Computed values

| crystal | symmetry | system | theory | remark | substitution energy E_sub [eV] |
|---|---|---|---|---|---|
| ordered In₀.₂Ga₀.₂Al₀.₆N | Cm, no. 8 | O-on-N substitution (next to 2 Al, 1 Ga and 1 In), 1-in-15 replacement | GGA-PBEsol | - | -1.19 |
| Pd₈Zn₂Se | P4/mmm, no. 123 | Br-on-Se substitution, 1-in-4 replacement | r²SCAN | - | 1.49 |
| Ti3Al2 | R-3m | Ta substituting for Ti (next to 6 Al and 8 Ti), 1 in 21 | r2SCAN+rVV10 | - | 0.48 |
| YPd₅Si | P4/mmm, no. 123 | Ni-on-Pd substitution (12-fold site), 1-in-20 replacement | r²SCAN | - | 1.23 |
| ordered As₂S₁.₅Te₁.₅ | - | Se-on-Te substitution (6-fold site) in a sheet, 1-in-6 replacement | MACE-MPA-0 (machine-learned potential) | - | -0.27 |
| gadolinium tantalate | P2/c, no. 13 | Nb-on-Ta substitution, 1-in-4 replacement | HSE | doubtful: it includes the strain energy of another functional's geometry | 0.61 |
| TiAg₂ | P6/mmm, no. 191 | Cd-on-Ag substitution, 1-in-18 replacement | LDA | doubtful: it includes the strain energy of another functional's geometry | -0.23 |
| Na₂ScO₆I | R-3, no. 148 | Te-on-I substitution, 1-in-4 replacement | r2SCAN+D3(BJ)+SOC | - | -1.21 |
| K5AuBi2 | R-3m | Cs substituting for K (next to 6 Bi and 8 K), 1 in 20 | SG4 | - | -0.03 |
| Ca₄PdAg | P4/mcc, no. 124 | Ni-on-Pd substitution, 1-in-4 replacement | LDA | doubtful: it includes the strain energy of another functional's geometry | 1.41 |
| Nb2Zn3Ga | R-3m | Sc substituting for Nb, 1 in 8 | r²SCAN | - | -0.08 |
| TiNbWAl₅ | P4/mmm, no. 123 | Fe-on-W substitution, 1-in-4 replacement | GGA-PBEsol | - | -0.56 |
| Tl2GeSe3 | P-1 | V substituting for Ge, 1 in 6 | vdW-DF-C09 | doubtful: it includes the strain energy of another functional's geometry | -0.87 |
| ordered Ru₂ZnSn₀.₅Ge₀.₅ | P4/mmm, no. 123 | Sb-on-Sn substitution, 1-in-4 replacement | r²SCAN | - | -0.26 |
| ScSbSe₃ | - | Pb-on-Sb substitution in a sheet, 1-in-4 replacement | r2SCAN+rVV10 | - | -0.17 |
| Sc₂Ru₁₂P₇ | P-6, no. 174 | Cl-on-P substitution (7-fold site), 1-in-14 replacement | BLYP | doubtful: it includes the strain energy of another functional's geometry | 3.33 |